DFT results

SrO$_2$(100) (Cmcm), slab thickness = 5.2 Å by HSE06 hybrid DFT → γ$_{surf}$ 0.38 J/m^2
YTe$_2$(100) (P4/nmm), slab thickness = 15.3 Å by optPBE-vdW → theoretical bandgap 0.00 eV